DFT results

Crystal & Symmetry & Theory & Atomic volume [A^3/atom] \\
\hline
O9 Sc4 Sr3 & R3, no. 146 & DFT (PBEsol) & 13.5 \\